DFT-PBEsol predicts that ordered LiBa0.25Sr0.75P in C2/m has a mean distance from Ba to its 12 nearest neighbours of 3.299 Å and a mean distance from Sr to its 12 nearest neighbours of 3.215 Å. DFT-r2SCAN predicts that Ba2PdPtH8 in C2/m has a mean distance from Ba to its 12 nearest neighbours of 2.864 Å.